Calculated properties

Sc₂PtPd (P4/mmm), Pd_Pt[0], supercell size: 32 atoms by r2SCAN-L => DOS within ~0.4 eV of E_F 0.670 states/eV per atom
Sc₃Ga₃Al₂N₈ (P-4), V_N[0] (next to 1 Al, 2 Ga and 1 Sc), supercell size: 32 atoms by PBEsol (remark: doubtful: the moment doesn't fit the electron count, so bands are partly filled on this k-mesh) => calculated max. energy gap near E_F 1.244 eV, calculated HOMO-LUMO gap 0.000 eV
Y₂O₂BrI (P4mm), nanosheet, layer count 1 by LDA => electron effective mass 2.80 m₀
MgBeSe2 (I-42d) by SevenNet-l3i5+D3(BJ) (machine-learned potential) => elastic tensor component C44 35.71 GPa, Voigt-Reuss-Hill Poisson ratio ν_VRH 0.323, longitudinal sound speed in the polycrystalline material 5.070 km s⁻¹, transverse wave speed c_T in a polycrystalline solid 2.593 km s⁻¹, elastic Debye temperature θ_D 314.2 K